Calculated properties

PET-OMat-S+D3(BJ) (machine-learned potential) gives CuAu-ordered Ga2AsP (No. 115) (superlattice with 1/1 periodicity) an elastic Debye temperature of 362.8 K.
GGA-PBEsol gives NaAgCl2 (No. 123) (superlattice with 1/1 periodicity) an elastic Debye temperature of 220.7 K.
GGA-PBEsol gives Ga2SbAs (P-4m2) (2 + 2 superlattice) (remark: doubtful) an elastic Debye temperature of 254.2 K.